Computed values

Task: estimate the a mean-field microkinetic model on RPBE//rev-vdW-DF2 (worse than guessing on published processes) result for three-reactant thermal ALD of iridium on the Ir(111) facet, with an IrCl3 dose, then an O2 dose, then a CH3OH dose (doses: 10 Pa for 2 s then 100 Pa for 10 s then 100 Pa for 10 s, with 5 s purges) (remark: this model missed its lab check; etching; that may be false, as this functional puts deposition too far uphill; etching may be this functional's error).
Answer: net Ir growth per cycle (200 °C) -31 atoms/nm², net Ir growth per cycle (300 °C) -12000 atoms/nm² and net Ir growth per cycle (400 °C) -48000 atoms/nm²

Task: estimate the a mean-field microkinetic model on RPBE//rev-vdW-DF2 (worse than guessing on published processes) result for AB-type thermal ALD of IrSi (A = Ir(CH2CHCH2)(CO)3, B = SiH2I2) on Si-terminated IrSi(011) (cell axes b < a < c) (doses: 10 Pa for 2 s then 100 Pa for 10 s, with 5 s purges) (remark: this model missed its lab check; growth from the precursor alone may be false; the model has no sink for the precursor's carbon, so any that stays limits growth; some by-products' volatility is assumed; no growth of IrSi, with solid C favoured; that may be false, as this functional puts deposition too far uphill; not yet steady).
Answer: net Ir growth per cycle (100 °C) 0.00 atoms/nm² and net Si growth per cycle (100 °C) 0.011 atoms/nm²